trigonal ScZrSnN [P-3m1]
functional: PBEsol
density of electronic states g(E) within roughly 0.2 eV on either side of the Fermi level: 0.328 states/eV per atom
GH: 82.55 GPa
Hill-averaged Young's modulus: 205.7 GPa
C11: 240.9 GPa
C12: 83.96 GPa
C13: 78.44 GPa

TaW3Nb2 [Cmm2]
functional: SOGGA
density of electronic states g(E) within roughly 0.2 eV on either side of the Fermi level: 0.699 states/eV per atom